Simulation summary

r2SCAN with spin–orbit coupling gives ZnGeAsP (I212121) (remark: The undoped crystal's own electrons and holes change the coefficient by 10 μV/K or more up to 10¹⁸ per cm³ at 900 K, and the second set's often at heavier doping and lower temperature too. Those values hang on the gap, and on giving electrons and holes the same relaxation time. r2SCAN usually makes a gap too narrow. HSE06 gives these bands a gap of 1.60 eV) a undoped carriers of each sign (600 K) of 6.3e+14 per cm³ and a undoped carriers of each sign (900 K) of 6.5e+16 per cm³. r²SCAN predicts that SrSc2Si3O10 (P21/m) has an energy above hull of 0.0 meV/atom, a cohesive energy of 6.66 eV/atom and a density of 3.63 g/cm³.